W2Nb2SSe7 (space group P3m1) / PBE+D3(BJ) / volume 20.1 Å³ per atom
WIr2Al (space group Fm-3m) / MACE-MPA-0 (machine-learned potential) (remark: without LO-TO splitting) / highest zone-center phonon 242 cm⁻¹